{"formula": "TaVFe", "sg": "P4/nbm", "xc": "LDA", "electronic density of states near the Fermi level (within about 0.4 eV) [states/eV per atom]": 1.328}
{"formula": "Nb5VW4", "sg": "P4/mmm", "case": "(101) surface, 9.4 Å film", "xc": "PBEsol", "WF [eV]": 3.9}
{"formula": "Ba2IrO4", "sg": "I4/mmm", "case": "neutral V(Ir), supercell size: 35 atoms", "xc": "mBEEF", "electronic density of states near the Fermi level (within about 0.4 eV) [states/eV per atom]": 0.575}
{"formula": "HfPdSi2", "sg": "Pmc21", "xc": "PET-OMAD-S (machine-learned potential)", "ΔHf [eV atom⁻¹]": -0.6}
{"formula": "Ca2CuO3", "sg": "Immm", "case": "Cl(O) (next to 2 Cu), substitution level 1/15", "xc": "r2SCAN-L", "remark": "doubtful: it includes the strain energy of another functional's geometry", "substitution energy [eV]": 3.1}
{"formula": "Bi8TeSe3S2", "sg": "Pm", "xc": "rev-vdW-DF2", "ΔHf [eV atom⁻¹]": -0.3}
{"formula": "CdHg2SeTe2", "sg": "Cmc21", "case": "(010) surface, 7.8 Å film", "xc": "PBEsol", "surface energy per unit area [J/m2]": 0.2}
{"formula": "TaVO5", "sg": "P4/n", "case": "(100) surface, 10.2 Å film", "xc": "MS1", "remark": "doubtful: the cell's symmetry or starting geometry may have kept it from a lower structure", "E_vac − E_CBM [eV]": 5.6}
{"formula": "Zn2NH", "sg": "Fddd", "xc": "MS1", "remark": "doubtful: the cell isn't fully relaxed", "theoretical band-gap energy [eV]": 1.0}
{"formula": "6H-BaFeO3", "sg": "P63/mmc", "case": "Eu substituting for Ba (site 2 of 2), 1 in 6", "xc": "r²SCAN", "remark": "doubtful: the run may have ended in a false, metastable or unconverged electronic or spin state", "electronic density of states near the Fermi level (within about 0.4 eV) [states/eV per atom]": 0.428, "spin polarization ratio near the Fermi energy [%]": -9.92, "total spin magnetic moment of the cell [μ_B]": 26.21, "largest single-site spin moment (m_max) [μ_B]": 6.544}
{"formula": "V3Cr3W2", "sg": "C2", "xc": "r²SCAN", "remark": "doubtful: the reference from which the result counts may be unsound", "ΔHf [eV atom⁻¹]": 0.1}
{"formula": "ZrAuIn(11-20) slab", "sg": "P6_3mc", "case": "film 4.6 angstroms in thickness", "xc": "TM", "electronic density of states near the Fermi level (within about 0.2 eV) [states/eV per atom]": 1.085}
{"formula": "Ru2CoCu", "sg": "P-6m2", "case": "(11-20) surface, 3.9 Å film", "xc": "LDA", "remark": "doubtful: it includes the strain energy of another functional's geometry", "surface energy per unit area [J/m2]": 3.3}
{"formula": "Rh3Co2Al5", "sg": "P2/m", "xc": "PET-OMat-S (machine-learned potential)", "Debye characteristic temperature from elastic data [K]": 505.9}
{"formula": "Fr2MoAgBr6", "sg": "Fm-3m", "case": "Cs substituting for Fr, 1 in 8", "xc": "HSE06", "theoretical largest gap near EF [eV]": 2.124, "theoretical HOMO-LUMO gap [eV]": 2.124, "total spin magnetic moment of the cell [μ_B]": 12, "largest single-site spin moment (m_max) [μ_B]": 2.575}
{"formula": "Pd3Te4", "sg": "C2/m", "xc": "r2SCAN+D3(BJ)", "V/N [Å^3/atom]": 23}
{"formula": "LaIr2Ge2(100) slab", "sg": "P4/nmm", "case": "film 6.4 angstroms in thickness", "xc": "optB88-vdW", "electronic density of states near the Fermi level (within about 0.2 eV) [states/eV per atom]": 0.528}
{"formula": "KInSbH", "sg": "R3m", "case": "(11-20) surface, 11.3 Å film", "xc": "HISS", "theoretical min. direct gap [eV]": 2.019}
{"formula": "Mg2Y3In(11-20) slab", "sg": "P-3m1", "case": "film 10.6 angstroms in thickness", "xc": "r²SCAN", "surface energy per unit area [J/m2]": 1.1}
{"formula": "PtCu3", "sg": "I4/mmm", "case": "(100) surface, 7.4 Å film", "xc": "HSE06", "remark": "doubtful: it includes the strain energy of another functional's geometry", "surface energy per unit area [J/m2]": 1.6}
{"formula": "Y3Ag2Al", "sg": "P-3m1", "case": "neutral Y(Al), 36-atom supercell, elemental reference states", "xc": "r²SCAN", "formation energy E_f [eV]": 2.5}
{"formula": "Ge3C(11-20) slab", "sg": "R-3m", "case": "film 9.1 angstroms in thickness", "xc": "PBEsol", "WF [eV]": 4.5}
{"formula": "Cd5ZnS4Te2", "sg": "P3m1", "case": "Se(Te) (site 2 of 2), substitution level 1/8", "xc": "AM05", "remark": "doubtful: it includes the strain energy of another functional's geometry", "substitution energy [eV]": -0.7}
{"formula": "K2Mg2Si2O7(10-10) slab", "sg": "P-31m", "case": "film 8.8 angstroms in thickness", "xc": "r²SCAN", "surface energy per unit area [J/m2]": 0.8}
{"formula": "Sc4Nb4Bi3As", "sg": "Amm2", "xc": "SevenNet-l3i5 (machine-learned potential)", "V/N [Å^3/atom]": 22}
{"formula": "Ti6Ir7Al16", "sg": "Fm-3m", "xc": "mBEEF", "remark": "doubtful", "electronic density of states near the Fermi level (within about 0.4 eV) [states/eV per atom]": 0.510}
{"formula": "tetragonal ADA (H6AsNO4)", "case": "C(N), substitution level 1/4", "xc": "PBEsol", "remark": "doubtful: the cell's symmetry or starting geometry may have kept it from a lower structure", "largest single-site spin moment (m_max) [μ_B]": 0.187}
{"formula": "InGa2As2Sb", "sg": "Imm2", "case": "(100) surface, 4.2 Å film", "xc": "HSE06", "ionization potential (IP) [eV]": 5.4}
{"formula": "ordered CaIn0.5Ga1.5Al2", "sg": "P-4m2", "case": "neutral Al(Ga) (4-fold site), supercell size: 40 atoms", "xc": "PBEsol", "electronic density of states near the Fermi level (within about 0.4 eV) [states/eV per atom]": 0.305}
{"formula": "ordered Hg0.75Zn0.25S", "case": "(010) slab, thickness ≈ 8 Å, indices referred to the ordered cell, Se substituted for the outermost S", "xc": "PBEsol", "E_vac − E_CBM [eV]": 4.5}
{"formula": "La2Ni2SbP", "sg": "P-6m2", "case": "Au substituting for Ni (next to 3 Sb), 1 in 8", "xc": "WC", "remark": "doubtful: it includes the strain energy of another functional's geometry", "substitution energy [eV]": 0.3}
{"formula": "Mg5HfAu6(100) slab", "sg": "C2/m", "case": "film 13.9 angstroms in thickness", "xc": "LDA", "remark": "doubtful: it includes the strain energy of another functional's geometry", "surface energy per unit area [J/m2]": 1.0}